Simulation summary

LAK ΔSCF on r2SCAN geometries predicts that an O atom (neighbours Ga at 1.83 Å (which has 4 O), Zn at 1.91 Å (4 O), Zn at 1.97 Å (4 O); 3.27 Å from the defect) at an O vacancy holding one H (charge +1; as H on metal; the missing O was bonded to 1 In, 1 Ga and 1 Zn; nearest metals Ga at 1.7 Å, In at 2.3 Å, Zn at 2.4 Å, In at 3.3 Å and Zn at 3.3 Å) in amorphous In-Ga-Zn oxide (In:Ga:Zn = 2:1:2) (remark: not checked against measurements; a learned potential made the glass; without the cell's charged background, about 0.2 eV higher per unit of positive charge) has an O 1s chemical shift in binding energy, referenced to the average of all O sites in the defect-free film of -0.09 eV.
RPBE ΔSCF on r2SCAN+rVV10 geometries gives an O atom (in C9H21O3Ti; bonded to C and Ti; accepting an H bond from N; one of 3 alike) of the adsorbed product of the step N-H* + Ti(OiPr)4 → N-Ti(OiPr)3* + iPrOH on TiN(111), with a full layer of NH in the places of the next N (coverage 1.08 per nm²) (remark: not checked against measurements; an idealized termination; the product may have lower forms; the hole is probably overscreened in this small cell) a core-level O 1s binding-energy shift (relative to O bonded to C and Ti in gaseous Ti(OiPr)4, after adding the adsorbate-free surface's work function) of -1.85 eV.
HSE06 ΔSCF on r2SCAN geometries gives an O–Sc defect pair (ON–ScAl) in AlN (aluminium nitride) (charge -1, atom: O with 3 Al at 1.77 to 1.95 Å and 1 Sc at 2.08 Å, part of the defect) (remark: such values missed their lab check) an O 1s core-level binding energy shift relative to substitutional O on the N site in charge state +1 of -3.00 eV.
r2SCAN ΔSCF predicts that an O atom (neighbours Ga at 1.89 Å (which has 6 O), In at 2.23 Å (6 O), In at 2.26 Å (6 O), In at 2.28 Å (4 O); 3.51 Å from the defect) at an O vacancy (charge 0; the missing O was bonded to 2 In and 2 Ga; nearest metals In at 1.7 Å, Ga at 1.7 Å, In at 2.1 Å, Ga at 2.9 Å and Ga at 3.6 Å) in In-Ga-O in the amorphous phase (In:Ga at. ratio 2:1) (remark: not checked against measurements; a learned potential made the glass; includes a lasting rearrangement of the glass) has an O 1s chemical shift in binding energy, referenced to the average of all O sites in the defect-free film of -0.47 eV.
LAK ΔSCF on r2SCAN geometries gives an O atom (neighbours Zn at 1.93 Å (which has 4 O), Zn at 1.97 Å (4 O), In at 2.15 Å (5 O), In at 2.24 Å (6 O)) in In-Zn-O in the amorphous phase (In:Zn at. ratio 1:3) (defect-free, quenched sample 6) (remark: not checked against measurements; a learned potential made the glass) an O 1s chemical shift in binding energy, referenced to the average of all O sites in the defect-free film of 0.61 eV.
HSE06 ΔSCF gives an O atom (bonded to 1 B at 1.37 Å and 1 Si at 1.66 Å with an angle of 144°; bonded to the added B; 5.4 Å into the amorphous Si4O5N2 from the interface) at a Si dangling bond (backed by two N and one O) with B in place of the Si (charge 0; 4.0 Å into the amorphous Si4O5N2 from the interface) in a stack of Si4O5N2/Si(001) interface (remark: atoms' shifts narrowly missed their lab check; one small model of the interface) a ΔBE(O 1s) vs. the interior mean of defect-free amorphous Si4O5N2 of 0.35 eV.
PBEsol ΔSCF on r2SCAN geometries gives an Y–Y defect pair (YGe–YGe) in hexagonal germanium oxide (charge 0, atom: O with 1 O at 1.47 Å, 1 Ge at 1.81 Å and 1 Y at 2.52 Å, part of the defect) (remark: such values missed their lab check; less sure, as charge may have moved towards the hole) an O 1s core-level binding energy shift from the defect-free crystal of 1.66 eV.
LAK ΔSCF on r2SCAN geometries gives an O atom (of a hydroxyl; neighbours Ga at 1.98 Å (which has 5 O), In at 2.03 Å (4 O); H at 0.990 Å; 0.99 Å from the defect) at interstitial H (charge +1; as a hydroxyl; nearest metals In at 2.4 Å, Ga at 2.4 Å, Ga at 2.5 Å, In at 2.6 Å and In at 3.8 Å) in In-Ga-O in the amorphous phase (In:Ga at. ratio 1:1) (remark: a learned potential made the glass; without the cell's charged background, about 0.2 eV higher per unit of positive charge) an O 1s chemical shift in binding energy, referenced to the average of all O sites in the defect-free film of 1.74 eV.
PBEsol ΔSCF on HSE06 geometries gives an O atom (bonded to 3 Hf at 2.09 to 2.22 Å and 1 Zn at 2.17 Å; 1.5 Å into the amorphous HfO2 from the interface) in a stack of amorphous HfO2/amorphous InGaZnO4 heterostructure (remark: atoms' shifts narrowly missed their lab check; one small model of the interface) an O 1s BE shift (reference: mean peak position inside the amorphous HfO2 film) of 0.37 eV, an initial-state (IS) term of the O 1s core-level shift (CLS) with the mean line inside the amorphous HfO2 taken as zero of 0.41 eV and a final-state part of the O 1s CLS (vs. a-HfO2 interior mean) of -0.04 eV.
r2SCAN ΔSCF gives Nb on Zr's site next to Y on Zr's site in monoclinic ZrO2 [P21/c] (charge 0, atom: O with 1 Nb at 1.89 Å, 1 Zr at 2.20 Å and 1 Y at 2.24 Å, 1.9 Å from the defect) (remark: such values missed their lab check) an O 1s core-level shift relative to the same site in the perfect crystal of 0.18 eV, an O 1s binding energy minus its site-averaged value in the defect-free lattice of -0.05 eV, an O 1s initial-state CLS vs. the equivalent site in defect-free bulk of 0.31 eV and a final-state term of the O 1s CLS (referenced to the equivalent site in the defect-free bulk) of -0.13 eV.
r2SCAN ΔSCF predicts that a Ge–vacancy defect pair (GeY–VO) in C-type yttrium(III) oxide (charge +1, on the Y site with 6 O at 2.25 to 2.33 Å, atom: O with 1 Ge at 1.92 Å and 3 Y at 2.34 to 2.41 Å, 1.9 Å from the defect) (remark: such values missed their lab check) has an O 1s core-level binding energy shift from the defect-free crystal of 0.57 eV, an initial-state contribution to the O 1s core-level shift relative to the perfect crystal of 0.75 eV and a final-state relaxation contribution to the O 1s BE shift from the perfect-lattice value of -0.18 eV.
LAK ΔSCF on r2SCAN geometries predicts that a hydroxyl's O at an O vacancy holding two H (charge +2) in Ga-Zn-O in the amorphous phase (Ga:Zn at. ratio 5:1) (remark: a learned potential made the glass; without the cell's charged background, about 0.2 eV higher per unit of positive charge) has a mean O 1s core-level binding-energy shift over 8 sites (relative to the O mean in the defect-free film) of 1.60 eV, a XPS binding-energy shift of O 1s from the oxygen average in the defect-free film (lowest value among 8 sites) of 0.98 eV and an E_b(O 1s, highest of 8 sites) − E_b(O 1s, defect-free film mean) of 2.25 eV.
r2SCAN ΔSCF on HSE06 geometries predicts that an O atom (bonded to 1 P at 1.61 Å and 1 Si at 1.63 Å with an angle of 153°; bonded to the added P; 1.8 Å into the amorphous SiO2 from the interface) at a Si dangling bond (backed by two O and one Si) with P in place of the Si (charge 0; 1.5 Å into the amorphous SiO2 from the interface) in a stack of SiO2 on Si(110) (remark: atoms' shifts narrowly missed their lab check; one small model of the interface) has a defect-induced shift in the O 1s binding energy of the same atom of 0.14 eV.
r2SCAN ΔSCF on r2SCAN+rVV10 geometries predicts that an O atom (in ClMoO2; bonded to Mo) of reacted MoO2Cl2 (split into ClMoO2 (on O and Zn) and Cl (on Zn)) on bare wurtzite ZnO(10-10) (coverage 0.75 per nm²) (remark: not checked against measurements; other products may be lower) has an O 1s BE shift (reference: O attached to Mo in MoO2Cl2 vapor) of -2.55 eV, an initial-state term of ΔE_B(O 1s) relative to O attached to Mo in MoO2Cl2 gas of -1.02 eV and an O 1s core-level shift minus its initial-state part, relative to O bonded to Mo in gas-phase MoO2Cl2 of -1.53 eV.
RPBE ΔSCF on r2SCAN+rVV10 geometries predicts that an O atom (in a molecule with no bond to the surface; bonded to C) of intact adsorbed benzaldehyde on Ru(0001) surface with a monolayer of hydrogen adsorbed at fcc hollow sites (coverage 0.99 per nm²) (remark: not checked against measurements; a charge-transfer final state, so the main line may lie higher) has a core-level O 1s binding-energy shift (relative to O bonded to C in gaseous benzaldehyde, after adding the adsorbate-free surface's work function) of -1.93 eV.
LAK ΔSCF on r2SCAN geometries predicts that an O atom (of a hydroxyl; neighbours Zn at 2.15 Å (which has 4 O), In at 2.22 Å (6 O), Zn at 2.33 Å (5 O); H at 0.968 Å; 0.97 Å from the defect) at interstitial H (charge -1; as a hydroxyl; nearest metals Zn at 2.5 Å, Zn at 2.8 Å, In at 2.8 Å, In at 2.8 Å and Zn at 2.8 Å) in amorphous In-Ga-Zn-O (In:Ga:Zn = 5:1:3) (remark: a learned potential made the glass; it may ionize in a larger cell; metals trap two of the electrons, and in HSE06 such forms are almost never as stable as charge +1; includes a lasting rearrangement of the glass; without the cell's charged background, about 0.2 eV higher per unit of positive charge) has an O 1s chemical shift in binding energy, referenced to the average of all O sites in the defect-free film of 1.32 eV.
PBEsol ΔSCF on HSE06 geometries gives an O atom (bonded to 2 Si at 1.64 to 1.65 Å with an angle of 139°; 2.3 Å from the defect's centre; 2.6 Å into the amorphous SiO2 from the interface at the Ga face (0001) of GaN) at an O vacancy (charge 0; 0.7 Å into the amorphous SiO2 from the interface at the Ga face (0001) of GaN) in a stack of GaN capped with SiO2 on its polar surfaces (remark: atoms' shifts narrowly missed their lab check; one small model of the interface) a defect-induced shift in the O 1s binding energy of the same atom of -0.22 eV, an O 1s core-level shift in the initial-state approximation, with respect to the same atom in the absence of the defect of 0.13 eV and a contribution of final-state screening to the oxygen 1s XPS shift compared with the same atom without the defect of -0.35 eV.
r2SCAN ΔSCF on r2SCAN+rVV10 geometries predicts that an O atom (in a molecule with no bond to the surface; bonded to H and O; accepting an H bond from O) of intact adsorbed H2O2 on surface-hydroxylated (0001) α-Al2O3 (areal density of bridging OH = 15.3 nm⁻²) (coverage 0.73 per nm²) (remark: not checked against measurements; less sure, as electrons probably drifted into a level that the hole pulls down) has an O 1s binding energy shift relative to the O atom bonded to H and O in gas-phase H2O2 of -1.81 eV and a core-hole screening contribution to the O 1s binding-energy shift relative to O bonded to H and O in gaseous H2O2 of -1.52 eV.
PBEsol ΔSCF on r2SCAN+rVV10 geometries gives an O atom (bonded to H and O) of intact adsorbed H2O2 on bare In0.5Ga0.5As(110) (coverage 0.69 per nm²) (remark: not checked against measurements; the alloy is an ordered stand-in; at best metastable, as a reacted form is lower; less sure, as electrons probably drifted into a level that the hole pulls down) an O 1s binding energy shift relative to the O atom bonded to H and O in gas-phase H2O2 of -3.46 eV.
r2SCAN ΔSCF predicts that an O atom (neighbours Ga at 1.85 Å (which has 4 O), In at 2.17 Å (6 O), Ga at 2.21 Å (5 O), In at 2.28 Å (6 O); 3.78 Å from the defect) at an O vacancy holding one H (charge +1; as H on metal; the missing O was bonded to 3 Ga; nearest metals Ga at 1.9 Å, Ga at 2.3 Å, Ga at 2.7 Å, Ga at 2.9 Å and Ga at 2.9 Å) in amorphous In-Ga oxide (In:Ga = 1:2) (remark: not checked against measurements; a learned potential made the glass; without the cell's charged background, about 0.2 eV higher per unit of positive charge) has an O 1s chemical shift in binding energy, referenced to the average of all O sites in the defect-free film of -0.13 eV.
r2SCAN ΔSCF on HSE06 geometries predicts that an O atom (bonded to 2 Zn at 2.06 to 2.20 Å, 1 In at 2.14 Å and 1 Hf at 2.16 Å; 3.1 Å from the defect's centre; 1.0 Å into the amorphous InGaZn4O7 from the interface) at an O vacancy (charge +2; 0.6 Å into the amorphous InGaZn4O7 from the interface) in a stack of amorphous HfO2 on amorphous InGaZn4O7 (remark: atoms' shifts narrowly missed their lab check; one small model of the interface; includes a wider rearrangement of the stack) has a defect-induced shift in the O 1s binding energy of the same atom of 0.58 eV.
LAK ΔSCF on r2SCAN geometries predicts that an O atom (neighbours Zn at 1.96 Å (which has 4 O), Zn at 1.97 Å (4 O), Zn at 2.02 Å (5 O), In at 2.14 Å (6 O)) in In-Zn-O in the amorphous phase (In:Zn at. ratio 1:5) (defect-free, quenched sample 5) (remark: not checked against measurements; a learned potential made the glass) has an O 1s chemical shift in binding energy, referenced to the average of all O sites in the defect-free film of -0.14 eV.
HSE06 ΔSCF on r2SCAN geometries gives an O atom (neighbours Ga at 1.94 Å (which has 4 O), Zn at 2.00 Å (4 O), Zn at 2.05 Å (3 O), Zn at 2.10 Å (3 O); 2.64 Å from the defect) at interstitial H (charge -1; as H on metal; nearest metals Zn at 1.6 Å, Zn at 1.7 Å, Zn at 2.9 Å, Zn at 3.1 Å and Zn at 3.2 Å) in amorphous In-Ga-Zn-O (In:Ga:Zn = 1:3:6) (remark: not checked against measurements; a learned potential made the glass; usually not the lowest form at this charge; includes a lasting rearrangement of the glass; without the cell's charged background, about 0.2 eV higher per unit of positive charge) an O 1s chemical shift in binding energy, referenced to the average of all O sites in the defect-free film of 0.11 eV.
PBEsol ΔSCF on HSE06 geometries predicts that an O atom (bonded to 3 Si at 1.73 to 1.89 Å; 5.3 Å from the defect's centre; 2.9 Å into the amorphous SiO2 from the interface) at an O vacancy (charge +2; 3.4 Å into the amorphous SiO2 from the interface) in a stack of layer of (001)-oriented m-HfO2 with an amorphous SiO2 underlayer (remark: atoms' shifts narrowly missed their lab check; one small model of the interface; atoms move off their sites; includes this model's interface dipole) has an O 1s CLS vs. the average BE in the defect-free m-HfO2 interior of 4.13 eV, an O 1s binding-energy shift excluding final-state screening, referenced to the average inside monoclinic HfO2 without the defect of 3.04 eV and a screening part of the O 1s XPS chemical shift, measured from the mean line position within the monoclinic HfO2 with the defect absent of 1.09 eV.